Simulation summary

When ScGe2GaTe5 (space group P3m1) is calculated with LDA (remark: doubtful: it includes the strain energy of another functional's geometry), the formation energy is -0.40 eV per atom.

When TaVCN (space group P-6) is calculated with PET-OMat-S (machine-learned potential), the formation energy is -0.58 eV per atom.

When Eu2HgIn (space group Fm-3m, no. 225) is calculated with r2SCAN, the formation energy is -0.62 eV per atom.

When ordered Hf0.25Zr0.25Ti0.5Se2 (space group Pmm2, no. 25) is calculated with r2SCAN (remark: doubtful: it includes the strain energy of another functional's geometry), the formation energy is -1.22 eV per atom.

We ran PET-OMat-S (machine-learned potential) on ordered In0.5Ga0.5P (space group P3m1, no. 156) and found that its formation energy is -0.29 eV per atom.

When K4PtPd (space group R-3m, no. 166) is calculated with PET-OMat-S (machine-learned potential), the formation energy is 0.04 eV per atom.

When YV8Fe4 (space group Fmmm) is calculated with PBE, the formation energy is -0.06 eV per atom.

We ran PBE on Co7Hg5C3 (space group Pmma, no. 51) and found that its formation energy is 0.44 eV per atom.

We ran revPBE on LaAuAl3 (space group I4mm, no. 107) and found that its formation energy is -0.66 eV per atom.

We ran PBEsol on ordered In0.5Al0.5Sb (space group F-43m, no. 216) and found that its formation energy is -0.08 eV per atom.

We ran PET-OMat-S (machine-learned potential) on K5AgSe3 (space group P-62m, no. 189) and found that its formation energy is -0.86 eV per atom.

When lead zirconate (PbZrO3) (space group Amm2, no. 38) is calculated with PBE, the formation energy is -2.48 eV per atom.

When CoNi3Sn4 (space group P2/m, no. 10) is calculated with PBE, the formation energy is -0.08 eV per atom.

We ran PBE on HfNbVTiO8 (space group Pmmm, no. 47) (remark: doubtful: it includes the strain energy of another functional's geometry) and found that its formation energy is -2.86 eV per atom.

We ran rev-vdW-DF2 on Re2SSe2Te (space group P3m1) and found that its formation energy is -0.07 eV per atom.

When InGaAsSb (space group R3m) is calculated with PBE, the formation energy is -0.13 eV per atom.

We ran PBEsol on MnVP2Br2 (space group Pm) and found that its formation energy is -0.36 eV per atom.

We ran LDA on cubic germanium telluride (space group Fm-3m, no. 225) and found that its formation energy is -0.09 eV per atom. As measured, GeTe (R3m) has a formation enthalpy of -33.5 kJ/mol, or -0.174 eV/atom.

When MnNbSi2 (space group P21, no. 4) is calculated with AM05 (remark: doubtful: it includes the strain energy of another functional's geometry), the formation energy is -0.45 eV per atom.

We ran MACE-MPA-0 (machine-learned potential) on YAl3Ga2N6 (space group P3m1, no. 156) and found that its formation energy is -0.78 eV per atom.

We ran PBEsol on Al4PN3 (space group P-43m, no. 215) and found that its formation energy is -0.99 eV per atom.

When SbGa2AlN4 (space group P-42m, no. 111) is calculated with PBEsol, the formation energy is -0.27 eV per atom.

We ran MACE-MPA-0+D3(BJ) (machine-learned potential) on ordered In0.5Al1.5O3 (space group Cm, no. 8) and found that its formation energy is -2.62 eV per atom.

We ran PET-OMat-S (machine-learned potential) on ZrTi2PdSi4 (space group Pm, no. 6) and found that its formation energy is -0.62 eV per atom.